fluorinated monoclinic HfO2(001) with 7.6 × 10¹⁴ bridging F atoms/cm², surface Hf atom (bonded to 4 O and 2 F, and to F of the adsorbate; 1.0 Å below the adsorbate-free surface's top heavy atom) beside intact adsorbed MoF6, coverage 0.95 per nm² | HSE06 ΔSCF on r2SCAN+rVV10 geometries (remark: its lab check passed, but had no case like this; one of several forms of this termination; the surface is metastable, as it has a lower form; partly dissociated, with a bond stretched by over 18%; at best metastable, as a reacted form is lower; less sure for a transition metal in a compound) | core-level Hf 4f7/2 binding-energy shift (relative to the substrate's own line) 0.99 eV